Computed values

| Formula | Case | Functional | Remark | Result |
|---|---|---|---|---|
| the reaction SiFI* → SiI* + F* on Co/Si-terminated CoSi2(110) | - | RPBE//rev-vdW-DF2 | - | barrier height from the adsorbed reactant to the transition state 0.74 eV |
| reaction RhO(Cp)* → Rh(Cp)* + O* on Rh(100) | - | rev-vdW-DF2 | this method missed its lab check; a bond is so stretched that an adsorbate may be little more than its pieces; the barrier may be far too high, as the path may not begin at the reactant's lowest pose | barrier height from the adsorbed reactant to the transition state 0.69 eV |
| the reaction HCOOH* → COOH* + H* on Ir(111) precovered with 1.9 (EtCp) per nm² | 1.61 nm² cell | r²SCAN+rVV10//rev-vdW-DF2 | the same calculation in rev-vdW-DF2 missed its lab check on clean surfaces' barriers | barrier height from the adsorbed reactant to the transition state 0.42 eV; reverse reaction barrier with respect to separately adsorbed products 1.30 eV |
| the reaction Ru(CH2CHCHCH2)(PhEt)* → Ru(PhEt)* + CH2CHCHCH2* on Ru(10-15) precovered with 1.2 PhEt per nm² | 1.69 nm² cell, PhEt: ethylbenzene | rev-vdW-DF2 | this method missed its lab check on clean surfaces' barriers; an adsorbate's ring lies on the surface, and has nearly left its metal; the barrier may be too high, as the path starts above the reactants' lowest state; the saddle has no imaginary mode on a rigid slab | barrier height from the adsorbed reactant to the transition state 0.77 eV |
| HCl* → Cl* + H* step on Si-terminated IrSi(011) (axis convention b < a < c) carrying a preadsorbed phosphorus density of 10.2 per nm² | supercell area of 1.57 nm² | r²SCAN+rVV10//rev-vdW-DF2 | the same calculation in rev-vdW-DF2 missed its lab check on clean surfaces' barriers; the surface itself rearranges | barrier height from the adsorbed reactant to the transition state 0.61 eV; transition-state energy relative to the gas-phase reactant 0.32 eV; difference in gas-referenced transition-state energy between the covered and clean surfaces (covered − clean) 0.64 eV |
| the reaction CH3OH* → CH3O* + H* on Mo(110) precovered with 8.9 Cl per nm² | 1.12 nm² cell | rev-vdW-DF2 | this method missed its lab check on clean surfaces' barriers | barrier height from the adsorbed reactant to the transition state 0.74 eV; transition-state energy relative to the gas-phase reactant 0.54 eV |
| the reaction CpH* → (Cp)* + H* on Al-terminated D023-ZrAl3(110) | - | optB88-vdW//rev-vdW-DF2 | the same calculation in rev-vdW-DF2 missed its lab check | barrier height from the adsorbed reactant to the transition state 0.94 eV; transition-state energy relative to the gas-phase reactant -0.31 eV |
| the reaction C2H2* → 2 CH* on Al-terminated Ni2Al3(10-11) | - | RPBE//rev-vdW-DF2 | - | barrier height from the adsorbed reactant to the transition state 1.95 eV; transition-state energy relative to the gas-phase reactant -0.33 eV |
| reaction Hf(CH3O)(MeCp)2(NH2)* → Hf(CH3OH)(MeCp)2(NH)* on Hf/N-terminated HfN(100) | - | optB88-vdW//rev-vdW-DF2 | the same calculation in rev-vdW-DF2 missed its lab check; the barrier may be far too high, as the path may not begin at the reactant's lowest pose | barrier height from the adsorbed reactant to the transition state 3.02 eV |
| reaction Al(N(CH3)2)3* → Al(N(CH3)2)2* + N(CH3)2* on Al-terminated RuAl(100) precovered with 5.0 Cl per nm² | supercell area of 1.61 nm² | rev-vdW-DF2 | this method missed its lab check on clean surfaces' barriers; the layer rearranges into a higher form than its reference, and a lower one may exist | barrier height from the adsorbed reactant to the transition state 1.48 eV |
| SiCl3CH3(ads) → CH3(ads) + SiCl3(ads) on C54-TiSi2(131), Si/Ti-terminated, Miller indices referred to axes a < b < c | - | rev-vdW-DF2 | this method missed its lab check; the path may rise further; only an estimate, as no saddle converged; further bonds break past the saddle | barrier height from the adsorbed reactant to the transition state 0.60 eV; transition-state energy relative to the gas-phase reactant -0.35 eV |
| splitting of surface-bound SiH3SiHSiH3 into surface-bound SiH3SiH and SiH3 on the Si-terminated (210) face of HfSi (b shortest, a longest) | - | optB88-vdW//rev-vdW-DF2 | the same calculation in rev-vdW-DF2 missed its lab check | barrier height from the adsorbed reactant to the transition state 0.52 eV |
| the reaction cyclo[CH2CH2CH2CH2CH]* → cyclo[CH2CH2CH2CHCH]* + H* on Cu(111) | - | r²SCAN+rVV10//rev-vdW-DF2 | the same calculation in rev-vdW-DF2 missed its lab check | barrier height from the adsorbed reactant to the transition state 0.46 eV |
| reaction Al(CH3CH(CH2)CH3)3* → Al(CH3CH(CH2)CH3)2* + CH3CH(CH2)CH3* on Al-terminated θ-CuAl2(001) precovered with 1.6 Me-amd per nm² | 1.83 nm² cell, Me-amd: N,N'-dimethylacetamidinate | RPBE//rev-vdW-DF2 | the reactant is unbound in this method, so this means little | barrier height from the adsorbed reactant to the transition state 0.35 eV |
| Al(CH2CHCH2)(CH3)(ads) → Al(CH2CHCH2)(ads) + CH3(ads) on NiAl(100) with Al termination | - | rev-vdW-DF2 | this method missed its lab check | barrier height from the adsorbed reactant to the transition state 0.39 eV |
| the reaction Pt(CH3)3(Cp)* → Pt(CH3)3* + (Cp)* on Pt(111) | - | RPBE//rev-vdW-DF2 | only an estimate, as no saddle converged; the reactant is unbound in this method, so this means little | barrier height from the adsorbed reactant to the transition state 0.92 eV |
| the reaction MoF6* → MoF5* + F* on Si-terminated Mo3Si(110) precovered with 8.9 Si per nm² | 1.35 nm² cell | r²SCAN+rVV10//rev-vdW-DF2 | the same calculation in rev-vdW-DF2 missed its lab check on clean surfaces' barriers; further bonds break past the saddle | barrier height from the adsorbed reactant to the transition state 0.37 eV; transition-state energy relative to the gas-phase reactant -2.02 eV; difference in gas-referenced transition-state energy between the covered and clean surfaces (covered − clean) -0.35 eV |